{"compound": "HfF4(100)", "system": "reaction HfH2* + F* + H2(g) → HfH3* + HF(g) at a top Hf atom (originally bonded to 6 F), 1.52 nm² cell", "method": "HSE06-D3(BJ)//r2SCAN+rVV10", "remark": "not checked against measurements", "energy change on ligand uptake [eV]": 1.97}
{"compound": "Ag2 cluster adsorbed on clean GaN(10-10)", "system": "lowest-energy flat-lying configuration", "method": "r2SCAN+rVV10", "shortest Ag-Ag distance in the cluster [Å]": 2.65, "nearest-neighbour distance to surface N [Å]": 2.29, "Σq_Bader over the cluster atoms [e]": 0.18, "cluster net spin magnetic moment from Hirshfeld analysis [Bohr magnetons]": 0.0, "E_adh, frozen free-cluster reference (positive = bound) [eV]": 2.69}
{"compound": "*SiCl3CH3 → *SiCl2CH3 + *Cl on the Ni/Si-terminated NiSi(111) facet", "method": "r2SCAN+rVV10//rev-vdW-DF2", "remark": "not checked against measurements", "ΔE of reaction with adsorbates at infinite separation [eV]": -1.51}
{"compound": "Σ21 (4-21)[11-2] symmetric tilt grain boundary in bcc Nb", "method": "DFT-r2SCAN", "remark": "not checked against measurements", "work of separation, W_sep [J/m2]": 3.73}
{"compound": "hybrid organosilica glass (SiCOH) with CH2 substituted for one in four bridging oxygens (simulation cell Si32C16O48H32)", "system": "one H2O molecule, most stable site in a single supercell, center 2.19 Å from the nearest unperturbed host atom, shortest guest–host distance d(H–O) = 1.96 Å, static", "method": "r2SCAN+rVV10", "remark": "the glass is a bond-switching model", "harmonic vibrational frequency of the guest's highest mode with the glass atoms frozen [cm⁻¹]": 3770, "2nd highest guest harmonic frequency in the frozen-host approximation [cm⁻¹]": 3670, "3rd highest harmonic frequency from the guest-only partial Hessian [cm⁻¹]": 1600, "rigid-host harmonic frequency ω of guest mode 4 (in descending order of frequency) [cm⁻¹]": 500, "rigid-host harmonic frequency ω of guest mode 5 (in descending order of frequency) [cm⁻¹]": 440, "rigid-host harmonic frequency ω of guest mode 6 (in descending order of frequency) [cm⁻¹]": 360}
{"compound": "amorphous InGaZnO_x (In/Ga/Zn molar ratio 5/1/6)", "system": "O atom (neighbours Zn at 1.87 Å (which has 3 O), In at 2.11 Å (6 O), In at 2.17 Å (6 O); 3.08 Å from the defect) at an O vacancy (charge +1; the missing O was bonded to 1 In, 1 Ga and 1 Zn; nearest metals Zn at 1.7 Å, Ga at 1.9 Å, In at 2.7 Å, Zn at 3.3 Å and Zn at 3.3 Å)", "method": "LAK on r2SCAN geometries", "remark": "not checked against measurements; a learned potential made the glass; it may ionize in a larger cell; this form is never the stable one in HSE06", "isotropic ¹⁷O hyperfine constant a_iso [MHz]": -43.3, "smallest-magnitude principal value of the ¹⁷O hyperfine tensor [MHz]": -33.7, "principal ¹⁷O HFCC (middle in magnitude) [MHz]": -34.0, "principal ¹⁷O hyperfine coupling constant of largest magnitude [MHz]": -62.1}
{"compound": "the gas-phase dissociative electron attachment e⁻ + MoO2Cl(NEtMe) → MoO2Cl⁻ + NEtMe", "method": "ωB97M-V//ωB97X-D3(BJ)", "remark": "not checked against measurements; a ground state's spin is unsure", "reaction threshold energy from thermochemistry at 0 K [eV]": 0.97}
{"compound": "bulk solid ZnCl2", "space_group": "Pna21", "system": "etch reaction ZnCl2(s) + Hacac(g) → ZnCl(acac)(g) + HCl(g)", "method": "RPBE//r2SCAN+rVV10", "remark": "only r2SCAN+rVV10 has a lab check's verdict", "net reaction energy per atom removed [eV]": 0.75}
{"compound": "the reaction Mo((CH3)3CN)2(CH3NCH2)(N(CH3)2)* → Mo((CH3)3CN)2(N(CH3)2)* + CH3NCH2* on Mo/N-terminated β-Mo2N(001)", "method": "RPBE//rev-vdW-DF2", "remark": "this method puts whole depositions too far uphill; the program warned about an electronic state", "ΔE of reaction with adsorbates at infinite separation [eV]": -1.11}
{"compound": "Br-covered Si(001)-2×1", "system": "reaction H2(g) + Br* → H* + HBr(g) (exchange with a surface group; the two bonds swap partners) at a surface Si atom, 2.36 nm² cell", "method": "transition-state theory on ωB97M-V//r2SCAN+rVV10", "remark": "not checked against measurements", "log₁₀ of the rate of crossing the barrier from the gas, per free site, in s⁻¹, at p = 1 Torr and T = 400 °C": -11.7, "log₁₀ of the rate of crossing the barrier from the gas, per free site, in s⁻¹, at p = 1 Torr and T = 600 °C": -8.1, "log₁₀ of the rate of crossing the barrier from the gas, per free site, in s⁻¹, at p = 1 Torr and T = 800 °C": -5.8, "log₁₀ of the rate of crossing the barrier from the gas, per free site, in s⁻¹, at p = 1 Torr and T = 1000 °C": -4.2}
{"compound": "elementary step CH2C(C)O* + O* → CHC(C)O* + OH* on Mo(111)", "method": "r2SCAN+rVV10//rev-vdW-DF2", "remark": "the same calculation in rev-vdW-DF2 missed its lab check; the barrier may be too low, as DFT didn't follow the whole path", "transition-state energy relative to the separately adsorbed reactants [eV]": 1.30}
{"compound": "corundum-type Ga2O3", "system": "point defect Si_Ga, charge state +1, free-carrier scattering neglected, defect concentration 1 × 10²⁰ cm⁻³", "method": "PBEsol (partly with r2SCAN force constants) + T-matrix and Boltzmann transport", "remark": "the same calculation in r2SCAN missed its lab check on dopants that give free carriers; the defect's scattering is probably a little low", "mean defect scattering rate of 1.5 THz phonons [ns⁻¹]": 0.40, "mean defect scattering rate of 2 THz phonons [ns⁻¹]": 1.7, "mean defect scattering rate of 3 THz phonons [ns⁻¹]": 22, "mean defect scattering rate of 4 THz phonons [ns⁻¹]": 43, "mean defect scattering rate of 6 THz phonons [ns⁻¹]": 52, "mean defect scattering rate of 8 THz phonons [ns⁻¹]": 80}
{"compound": "the gas-phase dissociative electron attachment e⁻ + LaH2(OH) → LaH(OH)⁻ + H", "method": "PBE0-D3(BJ)//ωB97X-D3(BJ)", "remark": "not checked against measurements", "reaction threshold energy from thermochemistry at 0 K [eV]": 2.14}
{"compound": "BeTe", "space_group": "F-43m", "system": "coherent twin boundary with (111) as the twin plane, ortho-twin", "method": "r2SCAN with an RPA correction", "remark": "not checked against measurements", "fault energy per unit area [mJ/m²]": 12.1}
{"compound": "decomposition of adsorbed Sc(C2H5)I2 to adsorbed ScI2 and adsorbed C2H5 on Al/Sc-terminated Al3Sc(111)", "method": "r2SCAN+rVV10//rev-vdW-DF2", "remark": "this method puts whole depositions too far uphill", "ΔE of reaction with adsorbates at infinite separation [eV]": 0.13}
{"compound": "gaseous RhCl⁺", "system": "quartet, cation of: rhodium monochloride", "method": "PBE0-D3(BJ)//ωB97X-D3(BJ)", "remark": "the doublet is spin-contaminated, so the true gap may differ much", "doublet–quartet electronic energy gap (E_D − E_Q) [eV]": 0.44}
{"compound": "low-density amorphous InGaZnO4 (5.24 g/cm³)", "system": "Zn atom (bonded to 3 O; to 4 O without the defect; 2.34 Å from the defect) at an O vacancy holding one H (charge +1; as H on metal; the missing O was bonded to 1 In, 1 Ga and 1 Zn; nearest metals Ga at 1.5 Å, Zn at 2.4 Å, In at 3.3 Å, Zn at 3.4 Å and Zn at 3.4 Å)", "method": "DFT-r2SCAN", "remark": "such values missed their lab check; a learned potential made the glass", "⁶⁷Zn quadrupolar coupling constant C_Q [MHz]": 50.7, "η_Q": 0.20}
{"compound": "a-In-Zn-O (cation ratio In:Zn = 1:3)", "system": "O atom (bonded to 4 Zn; 3.59 Å from the defect) at an O vacancy holding one H (charge +1; as H on metal; the missing O was bonded to 1 In and 3 Zn; nearest metals Zn at 1.9 Å, Zn at 2.0 Å, In at 2.3 Å, Zn at 2.4 Å and Zn at 3.1 Å)", "method": "LAK on r2SCAN geometries", "remark": "such values missed their lab check; a learned potential made the glass", "C_Q(¹⁷O) [MHz]": -1.23}
{"compound": "bare Rh(111) surface", "system": "N atom (in C6H18N3Sn; bonded to 2 C and Sn, and to Rh of the surface; one of 2 alike) of reacted Sn(NMe2)4 (split into C6H18N3Sn (on Rh) and C2H6N (on Rh)), 1.01 nm⁻² coverage", "method": "r2SCAN+rVV10", "remark": "other products may be lower", "shortest N–C bond length [Å]": 1.46, "maximum N–C bond length [Å]": 1.47, "d_N-Sn [Å]": 2.17, "r(N_ads–Rh_surf) [Å]": 2.15, "height along the surface normal, measured from the adsorbate-free slab's topmost heavy atom [Å]": 2.3}
{"compound": "Si–N bond cleavage in Si(NH2)3-NHSiH3 (a silicon nitride cluster model) by HF2⁻ with NH4⁺ in aqueous solution", "system": "associative mechanism, 3 additional explicit waters, preformed etchant complex at 1 mol/L", "method": "PBE0-D3(BJ)/SMD//B3LYP-D4", "remark": "this method missed its lab check", "ΔG(separated reactants → product complex) at 25 °C [kJ mol⁻¹]": -57.1}
{"compound": "amorphous SiO2 with 4.1 OH per 100 Å² of surface", "system": "reaction O-H* + HfI4 → O-HfI3* + HI at a full inhibitor layer of bis(dimethylamino)dimethylsilane (bound by SiMe2(NMe2)2 + H* → SiC4H12N* + C2H7N; 2.1 per nm²), supercell area 1.45 nm², p_gas = 10 Pa", "method": "transition-state theory on HSE06-D3(BJ)//r2SCAN+rVV10", "remark": "not checked against measurements; one patch of a glass that a learned potential made; the slab has a lower form; with estimated vibrations", "log₁₀ of the net reaction rate per surface site (s⁻¹) at 150 °C, side reactions ignored": 2.5, "log₁₀ of the net reaction rate per surface site (s⁻¹) at 250 °C, side reactions ignored": 1.7, "log₁₀ of the net reaction rate per surface site (s⁻¹) at 350 °C, side reactions ignored": 1.1}
{"compound": "SiO2 on Si3N4 (model 2)", "system": "N atom (bonded to 3 Si at 1.75 to 1.79 Å; 1.8 Å from the defect's centre; 1.3 Å into the amorphous Si3N4 from the interface) at a Si dangling bond (backed by three N) (charge 0; spin moment 1 μB; 2.4 Å into the amorphous Si3N4 from the interface) in a stack", "method": "PBEsol ΔSCF on HSE06 geometries", "remark": "atoms' shifts narrowly missed their lab check; one small model of the interface; the mean of any spin-split line", "XPS binding-energy shift of N 1s from the same atom's defect-free value [eV]": -0.03}
{"compound": "interstitial H in the SiO2/Si(110) interface region", "system": "3.4 Å on the Si side of interface 2, coordinated by 2 Si at charge +1 and by 1 Si at charge -1", "method": "TASK", "remark": "one site in one model; its depth differs with its charge; the same calculation in HSE06 missed its lab check", "energy of the +1/-1 charge transition level above the valence-band maximum of silicon [eV]": 0.76}
{"compound": "aqueous conversion of [La(C2O4)(H2O)7]⁺ (capped square antiprismatic, singlet, ligand bound by 2 carboxyl O) to [La(C2O4)(H2O)6]⁺ (dodecahedral, singlet, ligand bound by 2 carboxyl O)", "system": "balanced by liquid water; ligand, in any protonation state: oxalate", "method": "ωB97M-V/SMD//B3LYP-D4 with no outer waters", "remark": "not checked against measurements", "standard Gibbs energy change (ΔG°, 25 °C) [kJ mol⁻¹]": -0.2}
{"compound": "HfZrO4", "space_group": "Pc", "system": "vacancy of O, polar orthorhombic phase, Hf and Zr in alternate (001) planes, charge +1, spin 1/2, on the O site with 1 Hf and 2 Zr at a mean 2.11 Å, about C1 symmetry, nucleus: Hf with 6 O at 2.03 to 2.18 Å, 3.92 Å from the atom with the most spin", "method": "DD-PBE0 on HSE06 geometries", "N↑ − N↓ in the atom's Voronoi cell [electrons]": 0.173}
{"compound": "bare W(110) surface versus an amorphous Si3N4 surface with 4.3 NH2 per nm² and 4.3 NH per nm²", "system": "initial uptake of Hf(NO3)4 after the inhibitor (dimethylamino)trimethylsilane (100 Pa; a layer with a one-molecule gap in each cell wherever it stays), under 10 Pa of precursor", "method": "transition-state theory on rev-vdW-DF2//r2SCAN+rVV10 (no better than guessing on published processes)", "remark": "this method missed its lab check on sticking probabilities; first steps on ideal surfaces, not a film's selectivity; one patch of a glass that a learned potential made; the slab has a lower form; this approach missed its lab check on selectivity; uptake on Si3N4 may be too high; uptake on W(110) may be too high", "log10 uptake rate on W(110) minus log10 uptake rate on Si3N4 at 250 °C": 2.7, "log10 uptake rate on W(110) minus log10 uptake rate on Si3N4 at 350 °C": 3.4}
{"compound": "pyrite-type PdSb2", "system": "r2SCAN lattice parameters and atomic positions", "method": "DFT-HSE06", "Fermi velocity averaged over the Fermi surface [×10⁵ m/s]": 5.85}
{"compound": "amorphous InGaZnO_x (In/Ga/Zn molar ratio 3/2/1)", "system": "Ga atom (bonded to 5 O at 1.83 to 2.16 Å), quenched, defect-free, sample ID 1", "method": "r2SCAN with semicore states", "remark": "such values missed their lab check; a learned potential made the glass; the sign means little, as η is near 1", "NQCC C_Q for Ga-71 [MHz]": -18.5}
{"compound": "r-TiO2 (rutile phase)", "system": "I212121 phase under (001) epitaxial strain of +0.5%, referred to ideal rutile axes a ≤ b", "method": "DFT-PBEsol", "remark": "not checked against measurements; its symmetry isn't settled", "cell length a [Å]": 4.616, "unit-cell dimension b [Å]": 4.616, "cell length c [Å]": 2.931, "formula-unit volume [Å³]": 31.23}
{"compound": "hydroxylated monoclinic ZrO2(-111), with 4.5 bridging OH per nm²", "system": "H2O adsorbed on a full inhibitor layer of acetylacetone (enol) (bound by Hacac + OH* → C5H7O2* + H2O; 3.0 per nm²), 1.33 nm² cell, gas at 10 Pa", "method": "transition-state theory on ωB97M-V//r2SCAN+rVV10", "remark": "r2SCAN+rVV10 missed its lab check on layers' densities and losses", "log10 θ_eq of the intact molecule at 250 °C, neglecting reactions": -4.9}
{"compound": "Ir", "space_group": "Fm-3m", "system": "pair of nitrogen interstitials, cell with 108 lattice sites, solute–solute distance 2.71 Å, 1 bridging host atom, both N atoms 4-fold coordinated to Ir", "method": "RPBE on rescaled r2SCAN geometries", "remark": "not checked against measurements; the interaction reaches far, so further shells and periodic images may matter", "binding energy (positive for attraction) [eV]": -0.140}
{"compound": "CH3F* on tetragonal MoSi2(110) (Mo/Si termination)", "method": "optB88-vdW//rev-vdW-DF2", "remark": "the same calculation in rev-vdW-DF2 missed its lab check on binding energies", "adsorption free energy in the harmonic approximation at 200 °C and 10 Pa [eV]": 0.61, "adsorption free energy in the harmonic approximation at 300 °C and 10 Pa [eV]": 0.82, "adsorption free energy in the harmonic approximation at 400 °C and 10 Pa [eV]": 1.02}